According to HSE06 (partly with r²SCAN force constants) + T-matrix and Boltzmann transport, the O interstitial in 3C-gallium phosphide (neutral charge state) (remark: the same calculation in r2SCAN missed its lab check; rough, as an atom is too loosely held to be harmonic) has a κ$_L$ at 300 K with 1 × 10¹⁷ defects/cm³ of 114 W/(m·K), a phonon thermal conductivity at 300 K and a defect density of 1 × 10¹⁸ cm⁻³ of 111 W/(m·K), a lattice heat conductivity for 1 × 10¹⁹ defects per cubic centimeter at 300 K of 94.3 W/(m·K), a lattice thermal conductivity at 300 K for a defect concentration of 1 × 10²⁰ cm⁻³ of 51.3 W/(m·K) and a lattice thermal conductivity κ$_L$ (300 K, 1e21 defects/cm³) of 21.7 W/(m·K).
At the r²SCAN on r²SCAN+rVV10 geometries level, a slab model of the orthorhombic Pca21 HfO$_2$ (101) surface (free-standing, 12 cation layers) (polar axis along c, 3 H$_2$O adsorbed on each surface and 1 H⁺ transferred from the positive to the negative surface per 36 Å² cell) (remark: not checked against measurements; some molecules are loosely bound and turn easily; sensitive to the arrangement of H) shows a vacuum-level shift on going from the negatively to the positively polarised face of 1.18 eV.
At the hybrid DFT (HSE06) level, Cu_Te in free-standing monolayer 2H-MoTe$_2$ (remark: such sites, shapes and spins missed their lab check) shows a M$_{tot}$ (spin only, q = +1) of 0.0 μB, a d(Cu–Mo) to the nearest neighbour at q = +1 of 2.65 Å, a Cu Bader charge, charge state +1 of -0.02 e, a M$_{tot}$ (spin only, q = 0) of 1 μB, a d(Cu–Mo) to the nearest neighbour at q = 0 of 2.62 Å and a Cu Bader charge, charge state 0 of -0.04 e.
According to LAK ΔSCF on r²SCAN geometries, a Ga atom (neighbours O at 1.87, 1.90, 1.93, 1.97 and 2.18 Å; nearest metal In at 2.94 Å; 2.25 Å from the defect) at interstitial H (charge +1; as a hydroxyl; nearest metals Ga at 2.3 Å, Zn at 2.4 Å, Zn at 2.5 Å, Zn at 2.6 Å and In at 3.1 Å) in a-In–Ga–Zn–O with cation ratio In:Ga:Zn = 1:1:2 (remark: not checked against measurements; a learned potential made the glass; without the cell's charged background, about 0.2 eV higher per unit of positive charge) has a Ga 2p core-level shift (CLS) from the mean Ga binding energy in the pristine film of 0.19 eV.